{"compound": "magnesium cadmium mercury telluride MgCd₂Hg₂Te₅", "space_group": "R3m, No. 160", "system": "under biaxial strain of +1% in the (0001) plane", "method": "PBEsol", "volume per atom [Å^3/atom]": 34.5}
{"compound": "Ca₄Sr₂TeSe₅", "space_group": "C2/m, No. 12", "method": "optB88-vdW", "remark": "doubtful: it includes the strain energy of another functional's geometry", "enthalpy of formation [eV/atom]": -2.08}
{"compound": "CoPdNi2N", "space_group": "P4/mmm", "method": "r2SCAN", "volume per atom [Å^3/atom]": 10.8}
{"compound": "ordered Sn₀.₅Ge₀.₂₅Si₀.₂₅", "space_group": "C2, No. 5", "system": "+2.4% strain applied along the [100] axis", "method": "v2-sregTM", "density of states within about 0.2 eV of the Fermi energy [states/eV per atom]": 0.014}
{"compound": "lithium sodium gallium sulfide LiNaGa₂S₄", "space_group": "I4̄, No. 82", "method": "TM", "hole effective mass (harmonic mean over directions) [m0]": 0.721}
{"compound": "ordered MgS₀.₅Se₀.₅", "space_group": "P4̄m2, No. 115", "system": "+2.4% strain applied along the [001] axis", "method": "vdW-DF2", "strain energy [meV atom⁻¹]": 1.622, "uniaxial stress (tension positive) [GPa]": 0.850}
{"compound": "InSBr", "space_group": "P3m1", "method": "PET-OMat-S+D3(BJ) (machine-learned potential)", "volume per atom [Å^3/atom]": 26.0}
{"compound": "Cd4MgS4Te", "space_group": "I-4m2", "method": "PET-MAD-S 1.6 (machine-learned potential)", "B0 [GPa]": 54}
{"compound": "titanium copper boride TiCuB", "space_group": "Cmcm, No. 63", "method": "r2SCAN+SOC", "enthalpy of formation [eV/atom]": -0.64}
{"compound": "beryllium copper gallium sulfide Be₂CuGaS₄", "space_group": "I4̄2m, No. 121", "method": "r2SCAN", "remark": "without LO-TO splitting", "highest Γ-point phonon frequency [cm^-1]": 557}
{"compound": "GaAl2As3", "space_group": "I-4m2", "system": "+2.4% biaxial strain in the (110) plane", "method": "PBEsol", "volume per atom [Å^3/atom]": 23.4}
{"compound": "TaNb3N4", "space_group": "Cmm2", "method": "SevenNet-l3i5 (machine-learned potential)", "remark": "without LO-TO splitting", "highest Γ-point phonon frequency [cm^-1]": 581}